Calculated properties

Calculations on I substituting for Te (I_Te) (site 2 of 3) in tetragonal Cd3SeTe2 (P-4m2) (site fraction 1/8) with WC yield a computed widest gap near the Fermi level of 0.378 eV and a computed gap between filled and empty levels of 0.000 eV.

Calculations on orthorhombic Hf2TiSnZn2N2 (Amm2) with PET-OMAD-S (machine-learned potential) yield a volume of 14.5 Å³ per atom.

Calculations on a two-dimensional crystal of rhombohedral HfZrSnS6 (R3) (2-layer-thick film) with r2SCAN+D3(BJ) yield a computed smallest direct gap of 1.393 eV.

Calculations on a neutral vacancy on the Sr sublattice (V_Sr) (14-fold site) in hexagonal Ba2Sr3In5Sn (P-6m2) (periodic cell with 33 atoms) with HSE06 hybrid DFT yield a density of states within about 0.4 eV of the Fermi level of 0.348 states/eV per atom.

Calculations on C substituting for P (site 2 of 2) in InGa2PAs2 (P3m1) (1 in 8) with HSE06 hybrid DFT yield a computed widest gap near the Fermi level of 0.804 eV and a computed gap between filled and empty levels of 0.000 eV.

With HSE06 hybrid DFT, we obtain for a neutral Se-on-S antisite (Se_S) (site 2 of 2) in monoclinic Mg3S2Se (Cc) (periodic cell with 72 atoms) a computed widest gap near the Fermi level of 4.080 eV and a computed gap between filled and empty levels of 4.080 eV.

With r2SCAN+rVV10, we obtain for a two-dimensional crystal of γ′-gallium(II) selenide (R-3m) (3-layer-thick film) a computed smallest direct gap of 1.664 eV. In experiments on bulk GaSe (phase not stated), the smallest direct gap is 2.11 eV (77 K, at zone centre, electroreflectance).

With WC, we obtain for a neutral Ge vacancy in Cs2GeAs2 (Ibam) (30-atom cell) (remark: doubtful: the moment doesn't fit the electron count, so bands are partly filled on this k-mesh) a net spin moment of the cell of 3.821 μB and a largest spin moment on one atom of 0.744 μB.

Calculations on a (100)-oriented film of HfNbPd (about 8 Å thick, orientation given in the ordered crystal's axes, with silver in place of the outermost palladium) with HSE06 hybrid DFT yield a computed band gap of 0.00 eV.

With DFT-LDA, we obtain for a (11-20)-oriented surface of rhombohedral PtNi3 (R-3m) (7.8 Å thick) a net moment of 0.60 μB per atom.

Calculations on Ag substituting for Ni (Ag_Ni) in tetragonal HfNi2Si2 (I4/mmm) (site fraction 1/10) with r2SCAN-L yield a density of states within about 0.4 eV of the Fermi level of 0.504 states/eV per atom.

With r2SCAN meta-GGA, we obtain for trigonal TaVN (P3m1) a density of states within about 0.4 eV of the Fermi level of 0.530 states/eV per atom.

With r2SCAN+SOC, we obtain for B substituting for C (B_C) (site 1 of 2) in trigonal Zr8Al2C3N3 (P-3m1) (site fraction 1/9) a density of states within about 0.4 eV of the Fermi level of 0.283 states/eV per atom.

Calculations on a (001)-oriented surface of orthorhombic CaMgIn (Pnma) (8.7 Å thick) with AM05 yield a density of states within about 0.2 eV of the Fermi level of 0.882 states/eV per atom.

With mBEEF, we obtain for triclinic LiMnPO5 (P-1) a largest spin moment on one atom of 2.633 μB.

Calculations on rhombohedral Ti4MnSe8 (R-3m) with DFT-LDA yield a largest spin moment on one atom of 4.469 μB.